Computed values

Q: What does DFT-PBEsol give for Sr4Zn (Pm-3m)?
A: The modulus of rigidity (Hill average) is 4.75 GPa, the E_Hill is 12.95 GPa, the elastic constant C11 is 22.16 GPa, the elastic constant C12 is 12.53 GPa, the elastic constant C44 is 4.70 GPa and the free-carrier plasma energy averaged over all directions is 2.355 eV.